DFT results

crystal & system & method & remark & harmonic normal-mode frequency [1/cm] \\
\hline
α-cristobalite SiO2(101) with 4.9 single silanols per nm² & band of the symmetric Ru-C stretch of CH bonded to two C and Ru (one mode per cell) at the reacting site before the step O-Ru(C5H5)* + HCOOH → O-Ru(O2CH)* + CpH (earlier: RuCp2 binds at O-H and loses Cp as CpH), 1.6 nm² cell & PBEsol & such values missed their lab check in r2SCAN+rVV10; less sure, as it couples to atoms that were held & 439 \\